optB88-vdW//r2SCAN+rVV10 run on clean Ru(0001), reaction [C5H14NSi]* + Ta(NMe2)5 → NMe2* + [C5H14NSi]Ta(NMe2)4* (Ta(NMe2)5 = pentakis(dimethylamido)tantalum) at a full inhibitor layer of (dimethylamino)trimethylsilane (bound by SiMe3(NMe2) → SiC5H14N* + ½ H2; 1.9 per nm²), slab cell with a surface area of 1.57 nm² (remark: not checked against measurements; from a constrained structure, not a true saddle) finished: TS energy relative to separated reactants = 2.42 eV, energy barrier with respect to the adsorbed state = 3.24 eV
DFT-PBEsol run on germanium-doped tetragonal-phase Hf0.5Zr0.5O2 (P42/nmc), doping level 6.25% of cation sites, epitaxially strained to the (111) plane of the polar phase at -3% biaxial strain, in its own lowest-energy orientation, single Hf15Zr15Ge2O64 SQS (remark: the same calculation in r2SCAN+rVV10 missed its lab check; the tetragonal cell is distorted, and is tetragonal only on average) finished: direction-averaged clamped-strain static permittivity = 28.5, strain-clamped static relative permittivity normal to the film, c axis at about 55° to the normal = 33.0, lowest principal static κ at fixed strain = 17.1, middle principal static relative permittivity at fixed strain = 29.3, highest principal static relative permittivity at constant strain = 39.1
r2SCAN-D4//ωB97X-D3(BJ) run on gaseous PtBr⁺, triplet, cation of: platinum monobromide (remark: the singlet is spin-contaminated, so the true gap is probably about twice this) finished: E(singlet) − E(triplet) = 0.10 eV
optB86b-vdW on r2SCAN geometries run on HfN (hafnium nitride) in Fm-3m, diffusion of interstitial Pt (remark: not checked against measurements) finished: barrier to long-range 3D migration = 2.24 eV, highest saddle-point energy along the Pt diffusion path relative to bulk Pt = 10.98 eV, relative energy of the true interstitial configuration, referenced to the most stable configuration with the atom on a host site = 1.73 eV, migration barrier for purely interstitial diffusion, without occupying a host lattice site = 0.51 eV
harmonic transition-state theory on RPBE//rev-vdW-DF2 run on Mo(cyclo-CCHCHCHCH)(CO)2(NO)* → Mo(CO)2(NO)* + cyclo-CCHCHCHCH* on Mo(321) (remark: the path may rise further; the barrier may be far too high, as the path may not begin at the reactant's lowest pose; only an estimate, as no saddle converged) finished: log10 of the forward rate constant in s⁻¹ at 200 °C = -1.4, log10 of the forward rate constant in s⁻¹ at 300 °C = 1.4, log10 of the forward rate constant in s⁻¹ at 400 °C = 3.4, log10(k_rev/s⁻¹) at 300 °C, per site at unit coverages = -5.3
ωB97M-V without VV10//ωB97X-D3(BJ) run on gaseous SnOCl2, name: dichlorooxotin (remark: not checked against measurements) finished: α_iso (static, electronic) = 10.3 Å^3
HSE06 on r2SCAN geometries run on Ga2O3 with an amorphous structure, Ga atom (neighbours O at 1.92, 1.97, 1.97, 1.99 and 2.05 Å; H at 1.72 Å; nearest metal Ga at 2.69 Å; 1.72 Å from the defect) at interstitial H (charge -1; as H on metal; nearest metals Ga at 1.7 Å, Ga at 1.8 Å, Ga at 2.6 Å, Ga at 3.2 Å and Ga at 3.4 Å) (remark: such values missed their lab check; a learned potential made the glass; usually not the lowest form at this charge) finished: ⁷¹Ga C_Q = 6.7 MHz, asymmetry parameter of the nuclear quadrupole interaction = 0.72
DD-RSH-CAM run on tetragonal TiPbO3 in P4mm, P substituting for Pb (P_Pb) (remark: this method missed its lab check) finished: charge-state transition level (1+/3+) referenced to the VBM = 1.83 eV, charge-state transition level (1+/3+) under the CBM = 2.05 eV, charge-state transition level (0/1+) referenced to the VBM = 2.78 eV, charge-state transition level (0/1+) under the CBM = 1.10 eV